First-principles data

Q: What does PBEsol give for BaThAu2Sb2 (P-6m2)?
A: The average volume per atom is 27.9 Å³/atom.

Q: What does G0W0 with spin-orbit coupling give for Cs2Sn2O3 (Pm-3m, #221)?
A: The computed E_gap is 3.33 eV.

Task: estimate the r2SCAN result for LiBiTe2 (R-3m, #166).
Answer: formation energy from the elements -0.60 eV atom⁻¹

Task: estimate the DD-r²SCANH with spin-orbit coupling result for AuSiP (R3m, #160).
Answer: DD-r²SCANH direct–fundamental gap difference E_g,dir − E_g 0.06 eV

Task: estimate the r²SCAN+rVV10, averaged at 300 K result for LiMnSb (P4/nmm, #129).
Answer: direction-averaged hole mass 0.87 m_e

Q: What does r2SCAN give for Sn6TaOF15 (Cc)?
A: The ε_∞ is 3.23.

Q: What does r2SCAN give for LiCdPS4 (I-4, #82)?
A: The formation energy from the elements is -0.75 eV atom⁻¹.

Task: estimate the an independent-particle absorption spectrum (r²SCAN, shifted to HSE06's gap) result for NbOBr2F (Imm2) (gap: HSE06, wavelength: 589, thickness: 500).
Answer: computed absorption onset relative to the band gap 0.37 eV, polarization anisotropy of the absorption onset 0.30 eV, absorption coefficient at 589 nm 0.00 per μm and theoretical maximum solar cell efficiency for a film 500 nm thick 7.5 %

Task: estimate the r²SCAN+rVV10 result for Nd4N3S (Pm-3m, #221) (remark: 4f moments left out).
Answer: magnetic moment 0.00 μB/atom

Q: What does r²SCAN, from the optical spectrum give for Ti5Al2C3 (R-3m, #166)?
A: The plasma frequency of the conduction electrons is 3.48 eV.

Q: What does r²SCAN+rVV10 give for Li3PbSb3Te7 (R3, #146)?
A: The electron density-of-states effective mass is 1.47 m_e, the effective electron mass m_n* in the direction of lowest mass is 0.15 m_e, the maximum directional electron effective mass is 0.25 m_e, the CB to CB+1 separation ΔE at the CBM k-point is 0.29 eV, the hole density-of-states effective mass is 1.14 m_e and the m_h* along the lightest direction is 0.26 m_e.

Q: What does r2SCAN give for HgSeO2F (P-1)?
A: The average volume per atom is 20.7 Å³/atom.

Task: estimate the PBE result for tetragonal CoSe.
Answer: calculated density 5.98 g/cc, formation energy with respect to competing phases 6 meV per atom, E_coh per atom 4.08 eV atom⁻¹ and total density of states (TDOS) at E_F 1.37 per eV per atom
In experiments on CoSe (NiAs type, P63/mmc), the density is 7.65 g/cm³. In experiments on CoSe (P63/mmc), the cohesive energy is 721 kJ/mol, or 3.74 eV per atom (heats of formation).

Task: estimate the r²SCAN+rVV10 result for SnO (Cmce, #64).
Answer: electron effective mass 0.33 m_e

Task: estimate the r²SCAN+rVV10 result for Pt3Tl2Pb (P6/mmm).
Answer: magnetic moment 0.00 μB/atom

Task: estimate the r²SCAN, of the electrons alone, at long wavelengths result for Tl2SeO3 (P-3, #147).
Answer: birefringence 0.036 and refr. index 2.144

Q: What does a calculation of effective masses (r²SCAN on HSE06's structure, without spin-orbit coupling) give for NaSi2N3 (Cmc21, #36)?
A: The direction-averaged hole mass is 1.82 m_e, the electron density-of-states effective mass is 0.41 m_e, the effective electron mass m_n* in the direction of lowest mass is 0.40 m_e, the maximum directional electron effective mass is 0.44 m_e, the CB to CB+1 separation ΔE at the CBM k-point is 0.77 eV and the hole density-of-states effective mass is 3.38 m_e.

Q: What does PBEsol give for ordered Cs0.5Na0.5Hg2 (P6/mmm, #191)?
A: The electrical resistivity at 300 K is 56.1 micro-ohm cm.

Q: What does r2SCAN give for BaIr2Ge2 (I4/mmm, #139)?
A: The electrical resistivity at 300 K is 23.9 micro-ohm cm.

Q: What does r2SCAN give for YScRu2Rh2 (Imm2, #44)?
A: The magnetic moment is 0.00 μB/atom.

Q: What does r²SCAN+rVV10 give for Mg(SeCN)2 (C2/m, #12) (remark: without LO-TO splitting)?
A: The highest-frequency Γ mode without LO–TO splitting is 2184 cm⁻¹.

Task: estimate the r2SCAN result for CsSbO2 (C2/c, #15).
Answer: computed Kane energy parameter of the lowest vertical band-to-band transition 0.32 eV

Q: What does r²SCAN+D4 give for HgBr2 (R-3m, #166)?
A: The electron density-of-states effective mass is 0.28 m_e, the closest approach in energy of the next band to the lowest conduction band in the vicinity of the CBM is 3.53 eV, the effective electron mass m_n* in the direction of lowest mass is 0.28 m_e, the maximum directional electron effective mass is 0.30 m_e, the CB to CB+1 separation ΔE at the CBM k-point is 3.62 eV and the hole density-of-states effective mass is 10.13 m_e.

Q: What does isotropic Eliashberg theory in PBEsol give for LiNiAl5 (P4/mmm, #123)?
A: The T_c (isotropic Migdal–Eliashberg) is 0.0 K.